Computed values

| formula | space group | case | functional | remark | result |
|---|---|---|---|---|---|
| bixbyite In2O3 | Ia-3 | (Mg_In–Mg_In) defect complex, charge -1, spin 1/2, on the In site with 6 O at a mean 2.18 Å and the In site with 6 O at a mean 2.19 Å, about C1 symmetry, nucleus: Mg with 6 O at 2.10 to 2.18 Å, part of the defect, 2.1 Å from the atom with the most spin | HSE06 | this charge is never the stable one; the isotropic part lacks core polarization | isotropic HFCC of magnesium-25 3.44 MHz; ²⁵Mg axial hyperfine parameter b (A∥ = a + 2b) -0.25 MHz |
| atomic Cl adsorbed on Si-terminated NiSi2(111) precovered with 3.5 CH3 per nm² | - | 1.15 nm² cell | rev-vdW-DF2 | - | d(Cl_ads–Si_surf), shortest 2.13 angstrom |
| β-Si3N4(0001) with 6.0 NH2/nm² and 6.0 NH/nm² | - | band of the N-H stretch of weakly hydrogen-bonded NH2 bonded to Hf and Si (mixed with the antisymmetric N-H stretch of hydrogen-bonded NH2 bonded to Hf and Si; the higher in wavenumber of 2 such; one mode per cell) at the reacting site after the step N-H* + HfI4 → N-HfI3* + HI, 1.5 nm² cell | r²SCAN+rVV10 | not checked against measurements; the product may have lower forms | IR intensity per cell with the field normal to the surface 34 km/mol |
| RuO4* → RuO3* + O* on Ru(0001) precovered with 5.9 CO/nm² | - | 1.02 nm² cell | harmonic transition-state theory on optB88-vdW//rev-vdW-DF2 | the same calculation in rev-vdW-DF2 missed its lab check on clean surfaces' barriers; may be too fast, as any rise to the separated fragments isn't counted | log10 of the probability of reaction per impinging gas molecule at 300 °C, provided the layer does not block it 0.0 |
| hydroxylated (101) face of α-cristobalite SiO2 with 4.9 OH nm⁻² present as single silanols | - | band of the O-H stretch of weakly hydrogen-bonded OH bonded to Si (the higher in wavenumber of 2 such; 3 modes per cell) at the reacting site before the step O-H* + RuCpEt(CO)2 → O-Ru(C5H5)(CO)2* + C2H6, 1.6 nm² cell | PBEsol | not checked against measurements; rough, from few k-points | infrared band strength per cell, summed over the two in-plane axes 1200 km/mol |
| amorphous In-Ga-Zn oxide (In:Ga:Zn = 1:2:1) | - | O atom (bonded to 2 In and 2 Zn; 3.00 Å from the defect) at interstitial H (charge -1; as H on metal; nearest metals In at 1.7 Å, Ga at 1.8 Å, Ga at 2.5 Å, Zn at 3.1 Å and Ga at 3.4 Å) | r2SCAN | such values missed their lab check; a learned potential made the glass; usually not the lowest form at this charge; includes a lasting rearrangement of the glass | ¹⁷O quadrupolar coupling constant C_Q -2.01 MHz; quadrupolar asymmetry parameter ηQ 0.21 |
| gaseous SiH3(OCH2CF3) | - | name: (2,2,2-trifluoroethoxy)silane | G0W0@ωB97X-D3(BJ)//ωB97X-D3(BJ) | not checked against measurements | BE of occupied level 12 (levels counted from the highest, degeneracies grouped) 20.5 eV; BE of occupied level 13 (levels counted from the highest, degeneracies grouped) 20.5 eV; BE of occupied level 14 (levels counted from the highest, degeneracies grouped) 22.7 eV; BE of occupied level 15 (levels counted from the highest, degeneracies grouped) 25.3 eV; BE of occupied level 16 (levels counted from the highest, degeneracies grouped) 32.3 eV; BE of occupied level 17 (levels counted from the highest, degeneracies grouped) 38.4 eV |
| zinc-blende GaP | F-43m | interstitial Au, in the lowest form on its migration path | PBEsol | a rival form or path lies close; not checked against measurements | ΔV_rel (q = +1, EF = EV) 23.3 Å3; relaxation volume for q = +1, EF at the CBM 19.9 Å3 |